First-principles data

Compound  Space group  Theory  Density of electronic states g(E) within roughly 0.2 eV on either side of the Fermi level [states/eV per atom]
BiRbZn  P-6m2  r2SCAN  0.057